{"compound": "Sr₂MgAg", "space_group": "P4/mmm, tetragonal", "system": "(110) surface, thickness t = 8.3 Å", "method": "PBEsol", "vacuum work function [eV]": 2.7}
{"compound": "Ca₂IrZn₆", "space_group": "P3̄m1, trigonal", "system": "(0001) surface, thickness t = 11.9 Å", "method": "r2SCAN", "vacuum work function [eV]": 4.0}
{"compound": "TiSn₂Se₆", "space_group": "C2/m, monoclinic", "system": "2D sheet, 1-layer-thick film", "method": "rev-vdW-DF2", "vacuum work function [eV]": 5.9}
{"compound": "Sc₃PdAg₂", "space_group": "P4/mmm, tetragonal", "system": "(110) surface, thickness t = 9.4 Å", "method": "vdW-DF-C09", "vacuum work function [eV]": 3.1}
{"compound": "ZrAu₂Al₂", "system": "thin film exposing the (100) face, approx. thickness 8 Å, In instead of the outermost Al", "method": "r2SCAN", "remark": "doubtful: the cells may differ in a second way, such as a distortion that only some of them made, so their differences needn't come from the stated change", "vacuum work function [eV]": 4.3}
{"compound": "TaNb₄Ge₃", "space_group": "I4/mcm, tetragonal", "system": "(100) surface, thickness t = 10.1 Å", "method": "rev-vdW-DF2", "vacuum work function [eV]": 4.5}
{"compound": "ZrTi₅", "space_group": "P6̄2m, hexagonal", "system": "(101̄0) surface, thickness t = 17.7 Å", "method": "PBEsol", "vacuum work function [eV]": 3.3}
{"compound": "La₃RhAl₃Sn₂", "space_group": "P6̄2m, hexagonal", "system": "(101̄0) surface, thickness t = 6.4 Å", "method": "r2SCAN", "vacuum work function [eV]": 3.4}
{"compound": "BaMg₂Ag₂Ga₂", "space_group": "R3̄m, rhombohedral", "system": "(101̄1) surface, thickness t = 11.6 Å", "method": "r2SCAN", "vacuum work function [eV]": 3.4}
{"compound": "Zr₂TiIr₂In₃", "space_group": "Amm2, orthorhombic", "system": "(010) surface, thickness t = 19.3 Å", "method": "LDA", "vacuum work function [eV]": 3.7}
{"compound": "Ca₃Ir₂Zn₃", "space_group": "Cmcm, orthorhombic", "system": "(001) surface, thickness t = 22.2 Å", "method": "r2SCAN+SOC", "vacuum work function [eV]": 3.9}
{"compound": "VW2GeSi5", "space_group": "Fmm2", "system": "(010) surface, 13.6 Å film", "method": "r2SCAN+rVV10", "vacuum work function [eV]": 4.3}
{"compound": "Mg₈In₃", "space_group": "C2/m, monoclinic", "system": "(110) surface, thickness t = 8.1 Å", "method": "r2SCAN", "vacuum work function [eV]": 3.4}
{"compound": "Mn3Rh", "space_group": "Pm-3m", "system": "(111) surface, 8.2 Å film", "method": "WC", "vacuum work function [eV]": 4.9}
{"compound": "HfZr₂TiN₄", "space_group": "C2/m, monoclinic", "system": "(010) surface, thickness t = 6.3 Å", "method": "HSE06", "vacuum work function [eV]": 3.0}
{"compound": "DyCuSn", "space_group": "P6₃mc, hexagonal", "system": "(112̄0) surface, thickness t = 4.5 Å", "method": "PBEsol", "vacuum work function [eV]": 3.8}